Computed values

Crystal & Symmetry & System & Theory & Result \\
\hline
LaCo2NiCu2 & Cccm & - & WC & near-Fermi-level density of states (DOS, window half-width ≈ 0.4 eV) 1.058 states/eV per atom; DOS spin polarization near EF -57.66 %; largest atomic spin magnetic moment 1.279 μ_B \\
As1 B3 P1 Sb1 & P3m1, #156 & at 8 GPa & DFT-PBEsol & softest optical mode frequency at q = 0 (negative if unstable) 99.81 1/cm; directionally averaged lattice thermal conductivity κL at 300 K 241.3 W m⁻¹ K⁻¹; lattice contribution to the thermal conductivity normal to the c axis at 300 K 297.4 W m⁻¹ K⁻¹; lattice thermal conductivity κL along c at 300 K 128.9 W m⁻¹ K⁻¹; isotropic average of the lattice thermal conductivity tensor at 300 K in the absence of isotopic disorder 282.3 W m⁻¹ K⁻¹ \\
Au2 In1 Sb1 & P1, #1 & - & HISS+SOC & near-Fermi-level density of states (DOS, window half-width ≈ 0.4 eV) 0.326 states/eV per atom \\
SrCa2SiCl2 & Immm & on the lattice of SrPb2SiCl2 & DFT-HSE06 & calculated minimum vertical band gap 0.307 eV \\
Bi1 Br6 Cs1 Na2 & R3, #146 & +2.4% biaxial strain in the (0001) plane & r²SCAN+D4 & softest optical mode frequency at q = 0 (negative if unstable) 28.01 1/cm; mean clamped-ion dielectric constant 3.218; long-wavelength refractive index n∞ averaged over polarisation directions 1.794; optical birefringence (extraordinary minus ordinary) -0.025 \\
Al1 Sm2 Zn1 & P4/mmm, #123 & on the lattice of Sm2ZnIn & DFT (LDA) & near-Fermi-level density of states (DOS, window half-width ≈ 0.2 eV) 5.992 states/eV per atom; mean Fermi speed 0.550 10⁵ m/s; DOS spin polarization near EF 89.27 %; largest atomic spin magnetic moment 5.661 μ_B \\
Ga3 N5 Ti2 & Imm2, #44 & - & PET-MAD-S 1.6 (machine-learned potential) & softest optical mode frequency at q = 0 (negative if unstable) 128.2 1/cm \\
Bi2 In2 Sn1 & C2/m, #12 & +1% biaxial strain in the (100) plane, other dimensions held & DFT-HSE06 & calculated VBM–CBM gap 0.00 eV \\
O1 Pb2 Sn1 Sr1 & P4/mmm, #123 & - & DFT-r2SCAN & near-Fermi-level density of states (DOS, window half-width ≈ 0.4 eV) 0.237 states/eV per atom; max. Γ phonon freq. (computed cell) 330.9 1/cm \\
Bi1 Br6 Cs1 Zn1 & P312, #149 & - & DFT-PBEsol & C33 14.26 GPa; C44 5.17 GPa; Poisson's ratio (Hill) 0.345; speed of sound (longitudinal, polycrystalline) 2.169 km/s; polycrystalline transverse sound velocity 1.054 km/s; Debye temperature ΘD from the average sound velocity 104.3 K \\
SrCaFe4Ge4 & Cmmm & - & DFT-HSE06 & calculated VBM–CBM gap 0.00 eV \\
BeZn4Se3Te2 & Imm2 & - & PET-OMat-S (machine-learned potential) & Hill-averaged shear modulus GH 27.78 GPa; Hill Young's modulus EH 70.85 GPa; Poisson's ratio (Hill) 0.275; speed of sound (longitudinal, polycrystalline) 4.169 km/s; polycrystalline transverse sound velocity 2.322 km/s; Debye temperature ΘD from the average sound velocity 264.8 K \\
rock-salt ZrC & Fm-3m, #225 & -3% biaxial strain in the (110) plane & DFT-PBEsol & near-Fermi-level density of states (DOS, window half-width ≈ 0.2 eV) 0.146 states/eV per atom; elastic strain energy 38.93 meV per atom; average in-plane normal stress (+ tensile, − compressive) -17.07 GPa \\
Mo1 Na2 O2 Te2 & C2/c, #15 & - & DFT-HSE06 & calculated minimum vertical band gap 1.831 eV; Hill-averaged shear modulus GH 5.25 GPa; Hill Young's modulus EH 13.75 GPa; Poisson's ratio (Hill) 0.309; speed of sound (longitudinal, polycrystalline) 2.299 km/s; polycrystalline transverse sound velocity 1.208 km/s \\
Ba2 Ca1 Se4 Sr1 & P2/m, #10 & - & DFT-HSE06 & calculated VBM–CBM gap 2.79 eV \\
Be1 P1 Sb3 Sn2 Zn1 & P1, #1 & - & HISS & calculated VBM–CBM gap 0.81 eV \\